Computed values

ordered Ta₀.₅Nb₀.₅Mo₄ (space group P1̄, no. 2)
functional: optB88-vdW
remark: doubtful: it includes the strain energy of another functional's geometry
formation energy from the elements: -0.1 eV per atom

Sb4Te4I3Cl (space group Cm)
functional: PBEsol+D3(BJ)
CBM effective mass: 0.19 m0

cesium bifluoride (space group R3̄m, no. 166)
functional: DFT-HSE06
CBM effective mass: 0.57 m0

Cd₃STe₂ (space group Imm2, no. 44), -3% biaxial strain in the (001) plane
functional: PBEsol+D4+SOC
elastic strain energy: 7.452 meV atom⁻¹
direction-averaged in-plane stress σ_ip (positive for tension): -1.361 GPa

Ta2NbAsB2 (space group Amm2), on the lattice of Ta2NbAsP2
functional: DFT-PBEsol
remark: without LO-TO splitting
ω_max(Γ): 424 cm^-1

Li2ZnSiTe4 (space group I-42m)
functional: DFT-PBEsol
polycrystalline shear modulus in the Voigt-Reuss-Hill approximation: 11.56 GPa
isotropic Young's modulus in the Voigt–Reuss–Hill (VRH) scheme: 30.94 GPa
stiffness matrix element C11: 46.16 GPa
stiffness matrix element C12: 32.26 GPa
stiffness matrix element C13: 22.76 GPa

InNiBi (space group F-43m), on the lattice of InNiSb
functional: LDA (VWN)
calculated band gap: 0.0 eV

NiAlCu2 (space group I-4m2)
functional: DFT-PBEsol
bulk resistivity at room temperature: 6 uOhm cm

PdSn (space group Cmcm)
functional: DFT (LDA)
formation energy from the elements: -0.5 eV per atom

RbNa₄AuP₂ (space group R3̄m, no. 166)
functional: DFT-PBEsol
remark: without LO-TO splitting
ω_max(Γ): 311 cm^-1

zinc-blende indium antimonide, +2% uniaxial strain along [110], other dimensions held
functional: DFT-PBEsol
lowest optical-branch frequency at the BZ center (negative for an imaginary mode): 167.4 cm^-1

SrPbSO₆ (space group P312, no. 149)
functional: DFT-HSE06
calculated band gap: 3.2 eV

Cs₄Ag₂TaNbSe₈ (space group F222, no. 22)
functional: DFT-PBEsol
reciprocal of the direction-averaged inverse hole effective mass: 1.337 m0
polycrystalline shear modulus in the Voigt-Reuss-Hill approximation: 7.40 GPa
isotropic Young's modulus in the Voigt–Reuss–Hill (VRH) scheme: 19.17 GPa
maximum zone-centre vibrational frequency of the computational cell: 314.0 cm^-1
formation energy referenced to the Fddd phases of Cs₂AgNbSe₄ and Cs₂AgTaSe₄: 0.025 meV atom⁻¹
ν_VRH: 0.296

Bi4Se3O4 (space group Amm2), -3.6% biaxial strain in the (010) plane, other dimensions held
functional: DFT-HSE06
calculated E_g (direct): 1.930 eV
elastic strain energy: 29.29 meV atom⁻¹
direction-averaged in-plane stress σ_ip (positive for tension): -7.300 GPa

MgZrRhIn (space group F4̄3m, no. 216)
functional: PET-OMat-S (machine-learned potential)
remark: without LO-TO splitting
ω_max(Γ): 246 cm^-1

BaLiSn (space group P6₃/mmc, no. 194)
functional: MACE-MPA-0 (machine-learned potential)
formation energy from the elements: -0.5 eV per atom